DFT results

At the r2SCAN level, O trapped at a vacancy of Ta in Ta5N6 [P63/mcm] (the lowest of the inequivalent Ta sites, O next to 2 Ta and 4 N) (remark: not checked against measurements; the real crystal is probably full of vacancies, unlike this ideal one; includes the vacancy's move to another kind of site; a site further from the vacancy may bind it more) shows an E$_{b}$ of interstitial O to the vacancy (no ZPE, E$_{b}$ > 0 for attraction) of -0.16 eV and an E$_{b}$ of interstitial O to the vacancy (with ZPE, E$_{b}$ > 0 for attraction) of -0.16 eV.